crystal  system  theory  remark  ¹⁷O C_Q [MHz]  electric field gradient asymmetry parameter
low-density amorphous InGaZnO4 (5.24 g/cm³)  O atom (of a hydroxyl; neighbours Ga at 2.02 Å (which has 5 O), In at 2.06 Å (5 O); H at 0.981 Å; 0.98 Å from the defect) at interstitial H (charge +1; as a hydroxyl; nearest metals Ga at 2.5 Å, Ga at 2.6 Å, Zn at 2.6 Å, In at 2.7 Å and Ga at 2.9 Å)  HSE06 on r2SCAN geometries  such values missed their lab check; a learned potential made the glass; the sign means little, as η is near 1  -5.41  0.94